With LAK on r2SCAN geometries, we obtain for an O atom (bonded to 1 In and 2 Ga; to 2 In and 1 Ga without the defect; 3.23 Å from the defect) at an O vacancy (charge +2; the missing O was bonded to 2 In, 1 Ga and 1 Zn; nearest metals Ga at 2.1 Å, In at 2.3 Å, Zn at 2.6 Å, In at 3.1 Å and Zn at 3.3 Å) in amorphous mixed oxide of indium, gallium and zinc in the atomic proportions 1:2:1 (remark: such values missed their lab check; a learned potential made the glass) an oxygen-17 quadrupolar coupling C_Q of -4.47 MHz.
Calculations on A1 (fcc) Cu as an ideal crystal (stretched perpendicular to the (551) plane at 0 K, zero lateral and shear strain, smallest unit cell, which cannot slip, positive values tensile) with PBEsol yield a normal stress at 33.75% strain of 23.0 GPa, a normal stress at 34.5% strain of 22.9 GPa, a normal stress at 36% strain of 22.9 GPa, a normal stress at 39% strain of 22.8 GPa and a normal stress at 42% strain of 22.5 GPa.